Simulation summary

formula; space group; case; theory; ²⁷Al nuclear quadrupole coupling constant (NQCC) [MHz]; net unpaired spin inside the atomic Voronoi polyhedron [electrons]
α-Al2O3; R-3c; Zr on Al's site next to Zr on Al's site, charge -1, spin 1/2, about Ci symmetry, nucleus: Al with 6 O at 1.83 to 2.11 Å, 2.77 Å from the atom with the most spin, mean of 2 alike; DD-PBE0 on HSE06 geometries; -8.17; 0.002
AlN; -; Y at the Al position, charge +1, spin 1/2, about Cs symmetry, nucleus: Al with 4 N at 1.86 to 1.90 Å, 5.27 Å from the atom with the most spin, mean of 2 alike; r²SCAN on HSE06 geometries; 2.33; 0.000